Simulation summary

compound; symmetry; system; method; remark; E_surf [J m⁻²]
FeCo8(100) surface; I4/mmm; film 7.4 angstroms in thickness; PBEsol; -; 2.95
MnFe3CoNi(110) surface; P4mm; film 3.5 angstroms in thickness; MACE-MPA-0 (machine-learned potential); -; 2.20
BaPtZn(11-20) surface; P-6m2; film 8.8 angstroms in thickness; r2SCAN+SOC; -; 0.74
Tl2SeBr6(101) surface; I4/m; film 17.7 angstroms in thickness; PET-OMat-S (machine-learned potential); -; 0.02
Pt3Cu2In(010) surface; Cmmm; film 18.1 angstroms in thickness; BEEF-vdW; doubtful: it includes the strain energy of another functional's geometry; 1.24
Y2Rh2Zn(010) surface; Immm; film 5.8 angstroms in thickness; r2SCAN; -; 1.47
MgTi4InN2(11-20) surface; P-6m2; film 7.6 angstroms in thickness; HSE06; doubtful: it includes the strain energy of another functional's geometry; 1.93
MgCdS2; Pmc21; (010) surface, 14.1 Å film; r2SCAN+rVV10; -; 0.57